Simulation summary

Within HSE12+SOC, the (10-10) surface of BeZn2STe2 (P63mc) (6.9 Å film) is found to have a calculated smallest direct gap of 2.661 eV. La<sub>3</sub>Pt<sub>3</sub>InGaSn (Pm, No. 6) was studied in DFT (PBEsol), where its calculated band gap equals 0.00 eV. the (11-20) MgYCuP<sub>2</sub> surface (P3m1, No. 156) (film thickness 16.0 Å) was studied in rVV10, where its electron affinity equals 3.50 eV. The point defect V<sub>Y</sub><sup>×</sup> in Y<sub>2</sub>ZrO<sub>5</sub> (C2/c, No. 15) (vs. pure elements, 32 atoms/cell) was studied in HSE06 hybrid DFT, where its formation energy equals 14.03 eV. A neutral Mo-on-Ti antisite in TiMo2TaSi4 (Pmm2) (32-atom cell) was studied in BLYP, where its density of states within about 0.4 eV of the Fermi level equals 0.530 states/eV per atom. Within HSE06 hybrid DFT, the (100) IrAlO<sub>4</sub> surface (Cmmm, No. 65) (film thickness 12.4 Å) is found to have a density of states within about 0.2 eV of the Fermi level of 0.225 states/eV per atom. Within HSE06 hybrid DFT, the (100) Ni<sub>5</sub>Ga<sub>2</sub>Sb surface (I4/mmm, No. 139) (film thickness 3.7 Å) (remark: doubtful: it includes the strain energy of another functional's geometry) is found to have a surface energy of 1.42 J/m². the (001) Au<sub>4</sub>Ag<sub>3</sub>In<sub>2</sub> surface (C2/m, No. 12) (film thickness 8.4 Å) was studied in DFT-LDA, where its density of states within about 0.2 eV of the Fermi level equals 0.371 states/eV per atom. Within DFT-LDA, the (010) Ba<sub>2</sub>GeNAs surface (P2<sub>1</sub>/m, No. 11) (film thickness 10.4 Å) (remark: doubtful: it includes the strain energy of another functional's geometry) is found to have a surface energy of 0.64 J/m². Sn substituting for V in Ti3VC2N2 (P4/mmm) (1 in 4) was studied in r²SCAN+SOC, where its density of states within about 0.4 eV of the Fermi level equals 0.399 states/eV per atom. The point defect Pb<sub>Bi</sub><sup>×</sup> (site 2 of 3) in PbBi<sub>3</sub>Fe<sub>3</sub>TiO<sub>12</sub> (P1, No. 1) (supercell size: 40 atoms) was studied in SCAN+rVV10 (remark: not the ground state), where its net spin moment of the cell equals 29 μB and its largest spin moment on one atom equals 4.052 μB. In substituting for Pd in Rh7Pd (Fm-3m) (1 in 4) was studied in DFT (PBEsol), where its substitution energy equals -0.63 eV. Within HSE06 hybrid DFT, the (100) ScIn<sub>3</sub>AlN<sub>5</sub> surface (Imm2, No. 44) (film thickness 5.1 Å) (remark: doubtful: the cell's symmetry or starting geometry may have kept it from a lower structure) is found to have an electron affinity of 4.26 eV. Within AM05, the point defect V<sub>In</sub><sup>×</sup> (site 8 of 8) in In<sub>8</sub>P<sub>3</sub>As<sub>2</sub>Sb<sub>3</sub> (Cm, No. 8) (vs. pure elements, 48 atoms/cell) (remark: doubtful: it includes the strain energy of another functional's geometry) is found to have a formation energy of 3.07 eV. Within DFT (PBEsol), Y<sub>4</sub>Ge<sub>2</sub>N (I4/mmm, No. 139) is found to have a density of states within about 0.2 eV of the Fermi level of 0.712 states/eV per atom, a shear modulus (Hill average) of 49.66 GPa, a Young's modulus (Hill average) of 125.6 GPa, an elastic constant C11 of 190.8 GPa, an elastic constant C12 of 28.23 GPa and an elastic constant C13 of 50.17 GPa. Within r2SCAN meta-GGA, Cu<sub>2</sub>InSn (Pmmn, No. 59) is found to have a volume of 18.5 Å³ per atom. Within r2SCAN meta-GGA, Fe<sub>3</sub>Co<sub>2</sub>Ga (C2/m, No. 12) is found to have a magnetic moment of 1.97 μB per atom. the (010) K<sub>2</sub>AuAgO<sub>4</sub> surface (Amm2, No. 38) (film thickness 10.7 Å) was studied in MACE-MPA-0 (machine-learned potential), where its surface energy equals 0.24 J/m². Within TM, the (001) RbInPo surface (Cmcm, No. 63) (film thickness 11.0 Å) is found to have a calculated band gap of 0.62 eV. Within HSE06 hybrid DFT, the (100) potassium hydrosulfide surface (Cmcm, No. 63) (film thickness 9.3 Å) is found to have an electron affinity of 1.15 eV. The point defect Pt<sub>Ti</sub> in TiRuO<sub>3</sub> (P2<sub>1</sub>/m, No. 11) (site fraction 1/8) was studied in LDA+U, where its net spin moment of the cell equals 1.995 μB and its largest spin moment on one atom equals 0.825 μB. NaCl-type plutonium monophosphide was studied in r2SCAN meta-GGA, where its magnetic moment equals 2.49 μB per atom. When it is measured, the saturation moment per atom is 0.21 μB (NaCl type, magnetization). Within SG4, Cl substituting for Se in Nb5Se4 (I4/m) (1 in 12) is found to have a substitution energy of 1.40 eV. Within DFT (PBEsol), the point defect Cu<sub>Al</sub><sup>×</sup> (site 1 of 6) in Ru<sub>2</sub>Ni<sub>3</sub>CuAl<sub>6</sub> (P4mm, No. 99) (supercell size: 48 atoms) is found to have a density of states within about 0.4 eV of the Fermi level of 0.467 states/eV per atom.